Computed values

[DFT-r2SCAN] CaGaN [#129], (100)-oriented surface, terminated by a half-occupied layer of CaGaN, with CaGaN beneath: electron work function = 3.23 eV
[DFT-r2SCAN] BaBAsO₅ [#152], (101̄0)-oriented surface, O-terminated, with O and BaAs beneath, from the bulk band edges: ionization potential = 7.29 eV
[r2SCAN with HSE06 band edges] Al₂MoO₆ [#136], O self-interstitial (Oᵢ), in the growth that favours it most (remark: further charges may be stable): defect formation energy of the 0 charge state for EF at the valence band edge = 3.84 eV
[DFT-HSE06] LiDyP₄O₁₂ [#15], (001)-oriented surface, O-terminated, with 2 O beneath, from the bulk band edges (remark: 4f levels left out): ionization potential = 9.11 eV
[DFT-r2SCAN] UCu₂Ge₂ [#139], (101)-oriented surface, terminated by a half-occupied layer of U, with Cu beneath: mean in-plane tensile surface stress = 0.9 N/m
[DFT-HSE06] ordered Hf₀.₇₅Zr₀.₂₅O₂ [#121], (001)-oriented surface, terminated by 2 O, with HfZr beneath, from the bulk band edges: electron affinity χ = 2.84 eV
[DFT-r2SCAN] BaSiB₂Se₆ [#1], neutral Ba vacancy (V_Ba), Ba-rich: defect formation energy = 7.10 eV
[DFT-HSE06] ordered Hf₀.₅Zr₀.₅O₂ [#7], Al-Al pair (Al_Hf–Al_Hf), an ordered alloy (remark: shallow levels aren't counted): min. stable charge state = -2 e
[DFT-r2SCAN] Ni₂ZrSn [#225], (110)-oriented surface, Ni₂ZrSn-terminated, with Ni₂ZrSn beneath: electron work function = 4.04 eV
[r2SCAN with HSE06 band edges] AgZn₂GaSe₄ [#121], N dopant on a Se site (N_Se) (remark: further charges may be stable): (0/1-) thermodynamic transition level above the valence band edge = 0.25 eV, (0/1-) thermodynamic transition level below the conduction band edge = 1.58 eV
[DFT-r2SCAN] TaSiAs [P4/nmm], dilute Ga solute (remark: it replaces Si): enthalpy of solution at saturation = 0.42 eV, solute relaxation volume = 1.7 Å³ per solute atom
[DFT-HSE06] argutite (GeO₂), Ga-Ga pair (Ga_Ge–Ga_Ge): total magnetisation (charge state 0) = 2 μ_B, total magnetisation (charge state -1) = 1 μ_B, total magnetisation (charge state -2) = 0 μ_B
[DFT-r2SCAN] SiP₂O₇ [#176], (0001)-oriented surface, terminated by a half-occupied layer of Si, with 3 O beneath: occupied surface-state energy relative to the VBM = 0.40 eV, onset of empty surface states below the bulk CB edge = 1.21 eV, mean in-plane tensile surface stress = -0.2 N/m
[DFT-r2SCAN] La₄ZnGa₃ [#139], neutral La vacancy (V_La), La-rich: E_f (unrelaxed) = 2.75 eV
[DFT-r2SCAN] epsilon-TaN [#189], dilute-limit Mn incorporation (remark: it replaces Ta; with a chemical potential of -1.69 eV for the replaced atom): solution energy relative to the elemental solute = 0.15 eV
[r2SCAN with HSE06 band edges] Ca₁₁Al₁₄O₃₂ [#5], H in an interstitial position (Hᵢ), in the growth that favours it most: defect formation energy E^f for a mid-gap Fermi level = -0.27 eV